Calculated properties

compound & symmetry & method & center-to-center distance between adjacent layers in the bulk [Å] & closest interlayer contact distance [Å] \\
\hline
CsK2O & P-1 & r2SCAN+rVV10 & 7.63 & 4.57 \\
ordered GeSe$_{0.875}$S$_{0.125}$ & P$\bar{1}$ & r2SCAN+rVV10 & 5.45 & 3.41 \\
Ba$_8$Rh$_2$Au & C2/m & r2SCAN+rVV10 & 7.65 & 4.52 \\
NbSe$_3$ & P2$_1$/m & r2SCAN+rVV10 & 9.51 & 3.36 \\